DFT results

Formula  Symmetry  Method  E_f [eV atom⁻¹]
TaSrNO2  P4mm  r2SCAN  -2.63